Computed values

CsO [#64], (110) surface plane, 8.0 Å film by MS1 → ionisation energy 1.78 eV
MgS [#186], (101̄0) surface plane, 10.4 Å film by HSE06@PBE → ionisation energy 5.02 eV
CoAs2O6 [P-31m], (10-11) surface, 12.1 Å film by DFT (PBEsol) (remark: not the ground state) → ionisation energy 6.05 eV
Zn₃Mg₂S₃Te₂ [#160], (112̄0) surface plane, 8.2 Å film by DFT (PBEsol) → ionisation energy 5.61 eV